{"compound": "Rb2TeSeS4", "space_group": "No. 1", "method": "optB88-vdW", "enthalpy of mixing ΔH_mix from the P1 end members RbSeS2 and RbTeS2 [meV per atom]": -17.21}
{"compound": "ZrMo3S7Te", "space_group": "P3m1", "system": "neutral S vacancy (site 6 of 7), 36-atom cell", "method": "TASK", "electronic DOS in a window of about ±0.4 eV centered on the Fermi energy [states/eV per atom]": 0.217}
{"compound": "LaSe2", "space_group": "No. 12", "method": "DFT (PBEsol)", "lattice constant a [Å]": 7.214, "b lattice parameter [Å]": 13.66, "unit cell dimension c [Å]": 4.289}
{"compound": "In3Se2S2", "space_group": "No. 2", "method": "mBEEF", "electronic DOS in a window of about ±0.4 eV centered on the Fermi energy [states/eV per atom]": 0.191}
{"compound": "Pt3In7", "space_group": "Im-3m", "system": "Sn substituting for Pt, 1 in 12", "method": "hybrid DFT (HSE06)", "remark": "doubtful: it includes the strain energy of another functional's geometry", "ΔE_sub [eV]": 2.71}
{"compound": "BaPdP", "space_group": "No. 194", "method": "DFT (PBEsol)", "V/N [Å3/atom]": 23.5}
{"compound": "Ta2NbWC3(11-20)", "space_group": "No. 160", "system": "7.7 Å thick film", "method": "r²SCAN+SOC", "remark": "doubtful: it includes the strain energy of another functional's geometry", "γ_surf [J/m²]": 3.30}
{"compound": "Cr3CN", "space_group": "No. 63", "system": "P incorporated on the N sublattice, substituted fraction x = 1/6", "method": "SOGGA", "remark": "doubtful: it includes the strain energy of another functional's geometry", "ΔE_sub [eV]": 3.12}
{"compound": "Sc4RhNi2", "space_group": "No. 166", "system": "neutral native Ni interstitial, 28-atom cell, μi = μi(pure element)", "method": "DFT (PBEsol)", "E_form [eV]": -1.17}
{"compound": "Cd4HgO5", "space_group": "I4/m", "method": "PBEsol+D3(BJ)", "electronic DOS in a window of about ±0.2 eV centered on the Fermi energy [states/eV per atom]": 0.179}
{"compound": "In6AsSb5", "space_group": "No. 38", "method": "MS0", "electronic DOS in a window of about ±0.4 eV centered on the Fermi energy [states/eV per atom]": 0.337}
{"compound": "HfZrS2Te2", "system": "free-standing 2D crystal", "method": "DFT (PBEsol)", "theoretical HOMO-LUMO gap [eV]": 0.000}